Formula & Case & Method & Remark & Result \\
\hline
H at the Σ11 (113)[1-10] symmetric tilt grain boundary in fcc Cu & one solute atom per 0.85 nm² & DFT (r2SCAN) & only its sign was checked against measurements & Rice-Wang change in work of separation per solute atom, solute left in its as-cleaved position (negative if embrittling) -0.67 eV; change in work of separation per area, solute retained at the site exposed by cleavage -0.13 J m-2 \\
Cl at the (10-13)[1-210] symmetric tilt grain boundary in hcp Ru & one solute atom per 0.67 nm² & DFT (r2SCAN) & only its sign was checked against measurements; the host has moments that may be an artifact & Rice-Wang change in work of separation per solute atom, solute left in its as-cleaved position (negative if embrittling) -4.35 eV; change in work of separation per area, solute retained at the site exposed by cleavage -1.05 J m-2 \\
Th segregant at the Σ11 (113)[1$\bar{1}$0] STGB in fcc Ir & A = 0.86 nm² per solute & DFT (r2SCAN) & only its sign was checked against measurements & effect of solute on work of separation, per solute atom, Rice-Wang (positive = cohesion-enhancing, negative = embrittling), ground-state solute site on either fracture surface -3.77 eV; ΔW$_{sep}$ (solute at its lowest-energy fracture-surface site) -0.70 J m-2 \\
Co segregant at the N-terminated Ru(0001)/TiN(111) coincidence interface & one solute per 1.01 nm² of interface, lattice-matched at 16:13 surface cells with a 13.9° twist, mismatch strain of 0.3% and 0.3% taken up by TiN & DFT (r2SCAN) & this method missed its lab check; an idealized interface, with no sites tried inside the TiN & Rice-Wang change in work of separation per solute atom, solute on the Ru fracture surface (negative if embrittling) 0.19 eV; W$_{sep}$(segregated) − W$_{sep}$(clean), solute on the Ru free surface 0.03 J m-2 \\
B at the coincidence-site interface formed by Rh(111) and wurtzite-type AlN(000$\bar{1}$) with N termination & one solute per 0.75 nm² of interface, lattice-matched at 4:3 surface cells with a 30° twist, mismatch strain of -0.1% and -0.1% taken up by AlN & RPBE & the same calculation in r2SCAN missed its lab check; an idealized interface, with no sites tried inside the AlN; includes a transfer of charge that parted faces wouldn't have & Rice-Wang strengthening energy per solute atom (positive = strengthening, negative = embrittling), solute remaining on the AlN surface -2.78 eV \\
P substituting for Al at the metastable form of the coincidence interface of RuAl(110) with O-terminated α-quartz SiO2(0001) & one solute atom per 1.26 nm², matched at 10:6 surface cells, rotated by 0°, SiO2 strained by 1.1% and -1% & DFT (r2SCAN) & this method missed its lab check; an idealized interface, with no sites tried inside the SiO2; the partner has distorted; the clean interface may be only metastable; may not be fully relaxed; the host has moments that may be an artifact; the interface was relaxed in a higher electronic state; the conductor would break within itself first; the fracture surfaces are metastable; the bare oxygen-rich face may have a lower form & Rice-Wang strengthening energy per solute atom (positive = strengthening, negative = embrittling), solute remaining on the RuAl surface -0.35 eV; ΔW$_{sep}$/A, solute on the RuAl fracture surface -0.04 J m-2 \\
interstitial O at the Σ3 (112)[1-10] symmetric tilt grain boundary in fluorite CoSi2 & A = 1.04 nm² per solute & DFT-PBEsol & not checked against measurements; the fracture surfaces are metastable & Rice-Wang change in work of separation per solute atom, solute left in its as-cleaved position (negative if embrittling) -0.93 eV \\
titanium atom replacing iridium at the Σ3 [1$\bar{1}$0](111) symmetric tilt grain boundary in IrAl of CsCl type & A = 0.62 nm² per solute & RPBE & not checked against measurements; the fracture surfaces are metastable & effect of solute on work of separation, per solute atom, Rice-Wang (positive = cohesion-enhancing, negative = embrittling), ground-state solute site on either fracture surface -1.22 eV \\
Zn segregated at the Σ5 (210)[001] symmetric tilt grain boundary in fcc Rh & A = 0.81 nm² per solute & DFT-PBEsol & only its sign in r2SCAN was checked against measurements & effect of solute on work of separation, per solute atom, Rice-Wang (positive = cohesion-enhancing, negative = embrittling), ground-state solute site on either fracture surface -0.78 eV \\
As substituting for Si at the (112)[1-10] symmetric tilt grain boundary in C11b WSi2 & one solute atom per 0.82 nm² & DFT-PBEsol & not checked against measurements & effect of solute on work of separation, per solute atom, Rice-Wang (positive = cohesion-enhancing, negative = embrittling), ground-state solute site on either fracture surface -1.09 eV \\
Re at the Mo/β-Si$_{3}$N$_{4}$ coincidence phase boundary, (110) plane of Mo against (0001) plane of β-Si$_{3}$N$_{4}$ & one solute per 1.05 nm² of interface, lattice-matched at 15:2 surface cells with a 19.5° twist, mismatch strain of 3.6% and 1.5% taken up by Si$_{3}$N$_{4}$ & DFT (r2SCAN) & this method missed its lab check; an idealized interface, with no sites tried inside the Si3N4; the fracture surfaces are metastable; may not be fully relaxed; includes a transfer of charge that parted faces wouldn't have & Rice-Wang strengthening energy per solute atom (positive = strengthening, negative = embrittling), solute remaining on the Si$_{3}$N$_{4}$ surface 1.58 eV; ΔW$_{sep}$/A, solute on the Si$_{3}$N$_{4}$ fracture surface 0.24 J m-2 \\
interstitial O at the metastable form of the coincidence interface of IrAl(110) with O-terminated α-quartz SiO2(0001) & one solute atom per 1.27 nm², matched at 10:6 surface cells, rotated by 0°, SiO2 strained by 1.4% and -0.6% & DFT (r2SCAN) & this method missed its lab check; an idealized interface, with no sites tried inside the SiO2; the partner has distorted; the clean interface may be only metastable; the host has moments that may be an artifact; the conductor would break within itself first; the fracture surfaces are metastable; the bare oxygen-rich face may have a lower form & Rice-Wang strengthening energy per solute atom (positive = strengthening, negative = embrittling), solute remaining on the IrAl surface -1.94 eV; ΔW$_{sep}$/A, solute on the IrAl fracture surface -0.25 J m-2 \\
S substituting for Ti at the coincidence interface of C54 TiSi2(001) with Ru(0001) & one solute atom per 0.79 nm², matched at 1:3 surface cells, rotated by 29.9°, Ru strained by 2% and 1.4%, with a the shortest axis and c the longest & DFT (r2SCAN) & this method missed its lab check; an idealized interface, with no sites tried inside the Ru; the conductor would break within itself first & Rice-Wang strengthening energy per solute atom (positive = strengthening, negative = embrittling), solute remaining on the TiSi$_{2}$ surface -4.05 eV; ΔW$_{sep}$/A, solute on the TiSi$_{2}$ fracture surface -0.83 J m-2 \\
As substituting for Si at the (103)[010] symmetric tilt grain boundary in C11b MoSi2 & one solute atom per 0.99 nm² & RPBE & not checked against measurements & Rice-Wang change in work of separation per solute atom, solute left in its as-cleaved position (negative if embrittling) -1.08 eV \\
Cl at the bcc Mo Σ19 (116)[1$\bar{1}$0] symmetric tilt boundary & A = 0.61 nm² per solute & DFT (r2SCAN) & only its sign was checked against measurements & Rice-Wang change in work of separation per solute atom, solute left in its as-cleaved position (negative if embrittling) -3.31 eV; change in work of separation per area, solute retained at the site exposed by cleavage -0.87 J m-2 \\
Cl at the metal/ceramic-type coincidence boundary joining Rh(111) to the Si-terminated (111) face of 3C-SiC & one solute per 0.75 nm² of interface, lattice-matched at 4:3 surface cells with a 30° twist, mismatch strain of 0.7% and 0.7% taken up by SiC & RPBE & the same calculation in r2SCAN missed its lab check; an idealized interface, with no sites tried inside the SiC; the conductor would break within itself first; includes a transfer of charge that parted faces wouldn't have & Rice-Wang strengthening energy per solute atom (positive = strengthening, negative = embrittling), solute remaining on the SiC surface -4.96 eV \\
interstitial H at the coincidence interface of NiAl(110) with bcc Ta(110) & solute coverage 1 atom per 0.70 nm², 2:3 coincidence cell, 0° rotation, Ta strained 0.1% and 0.1% & DFT (r2SCAN) & this method missed its lab check; an idealized interface, with no sites tried inside the Ta; the conductor would break within itself first & Rice-Wang strengthening energy per solute atom (positive = strengthening, negative = embrittling), solute remaining on the NiAl surface -0.09 eV; ΔW$_{sep}$/A, solute on the NiAl fracture surface -0.02 J m-2 \\
Si substituting for Al at the coincidence interface of RuAl(110) with Ta-terminated WC-type TaN(0001) & one solute atom per 1.51 nm², matched at 6:10 surface cells, rotated by 24.7°, TaN strained by 1.6% and -0.5% & DFT (r2SCAN) & this method missed its lab check; an idealized interface, with no sites tried inside the TaN; the host has moments that may be an artifact; may not be fully relaxed; the conductor would break within itself first & Rice-Wang strengthening energy per solute atom (positive = strengthening, negative = embrittling), solute remaining on the TaN surface 3.09 eV; ΔW$_{sep}$/A, solute on the TaN fracture surface 0.33 J m-2 \\
S substituting for Si at the coincidence interface of tetragonal WSi2(110) with Ti-terminated TiN(111) & one solute atom per 0.71 nm², matched at 4:9 surface cells, rotated by 0.2°, TiN strained by 1.2% and 0.4% & DFT-PBEsol & the same calculation in r2SCAN missed its lab check; an idealized interface, with no sites tried inside the TiN; the conductor would break within itself first & Rice-Wang strengthening energy per solute atom (positive = strengthening, negative = embrittling), solute remaining on the WSi$_{2}$ surface -0.89 eV \\
manganese at the coincidence-lattice interface between Ru(0001) and the Ta-terminated (0001) face of WC-type TaN & one solute per 1.01 nm² of interface, lattice-matched at 16:13 surface cells with a 13.9° twist, mismatch strain of 2.2% and 2.2% taken up by TaN & RPBE & the same calculation in r2SCAN missed its lab check; an idealized interface, with no sites tried inside the TaN; the conductor would break within itself first & Rice-Wang change in work of separation per solute atom, solute on the Ru fracture surface (negative if embrittling) -0.31 eV \\
Ta at the coincidence-site interface formed by Ru(0001) and 3C-SiC(111) with Si termination & one solute per 0.76 nm² of interface, lattice-matched at 4:3 surface cells with a 30° twist, mismatch strain of 1.4% and 1.4% taken up by SiC & DFT (r2SCAN) & this method missed its lab check; an idealized interface, with no sites tried inside the SiC; a lower, rearranged form on a fracture surface isn't counted; includes a transfer of charge that parted faces wouldn't have & Rice-Wang strengthening energy per solute atom (positive = strengthening, negative = embrittling), solute remaining on the SiC surface 3.04 eV; ΔW$_{sep}$/A, solute on the SiC fracture surface 0.64 J m-2 \\
S substituting for Si at the (131) twin boundary in C54 TiSi2 & one solute atom per 0.73 nm², with a the shortest axis and c the longest & RPBE & not checked against measurements & Rice-Wang change in work of separation per solute atom, solute left in its as-cleaved position (negative if embrittling) -1.10 eV \\
N at the coincidence interface of Mo(110) with TiN(001) & one solute atom per 0.84 nm², matched at 12:10 surface cells, rotated by 26.2°, TiN strained by -1.9% and -4.1% & DFT-PBEsol & the same calculation in r2SCAN missed its lab check; an idealized interface, with no sites tried inside the TiN; the fracture surfaces are metastable & Rice-Wang change in work of separation per solute atom, solute on the Mo fracture surface (negative if embrittling) -0.23 eV \\
Cl in place of Ni at the NiAl(110) / TaN(0001) (WC-type, Ta-terminated) coincidence interface & one solute per 1.51 nm² of interface, lattice-matched at 13:20 surface cells with a 16.1° twist, mismatch strain of 1.5% and -0.6% taken up by TaN & DFT-PBEsol & the same calculation in r2SCAN missed its lab check; an idealized interface, with no sites tried inside the TaN; the conductor would break within itself first & Rice-Wang strengthening energy per solute atom (positive = strengthening, negative = embrittling), solute remaining on the TaN surface -4.37 eV \\